First-principles data

Compound  Symmetry  observed  Method  Result
Li₂MnO₂  Immm, orthorhombic  -  r2SCAN+rVV10  D_calc 3.19 g/cc; cohesive energy 4.37 eV/atom
arsenic (As)  P-3m1, trigonal  As (R-3m): cohesive energy 302.5 kJ/mol (enthalpy of atomisation); As (metallic (trigonal), R-3m): density 5.75 g/cm³  r2SCAN+rVV10  D_calc 4.93 g/cc; ΔE vs. competing phases 6 meV per atom; cohesive energy 3.06 eV/atom; electronic DOS g(EF) 0.11 per eV per atom
vanadium(II) oxide (VO)  Pmmn, orthorhombic  VO (Fm-3m): density 5.758 g/cm³, cohesive energy 1195 kJ/mol (heats of formation)  DFT-r2SCAN  D_calc 5.72 g/cc; cohesive energy 5.98 eV/atom
CaZnF4  P2/c  -  DFT-r2SCAN  D_calc 4.03 g/cc; cohesive energy 4.58 eV/atom
NaNbOBr₄  P1, triclinic  -  r2SCAN+rVV10  D_calc 4.03 g/cc; ΔE vs. competing phases 26 meV per atom; cohesive energy 3.99 eV/atom
CsAl(CO3)2  C2  -  DFT-PBE  D_calc 2.65 g/cc; ΔE vs. competing phases -33 meV per atom; cohesive energy 5.77 eV/atom
Lu₂Fe₁₇  R-3m, rhombohedral  Lu2Fe17 (Th2Ni17 type, P63/mmc): density 8.536 g/cm³ (X-ray density)  DFT-r2SCAN  D_calc 8.44 g/cc; ΔE vs. competing phases 29 meV per atom; cohesive energy 4.64 eV/atom; electronic DOS g(EF) 0.46 per eV per atom
lead orthophosphate (Pb₃(PO₄)₂)  C2, monoclinic  Pb3(PO4)2 (low-temperature monoclinic, C2/c): density 7.38 g/cm³ (single crystal, directly measured density)  DFT-PBE  D_calc 6.65 g/cc; ΔE vs. competing phases 20 meV per atom; cohesive energy 5.00 eV/atom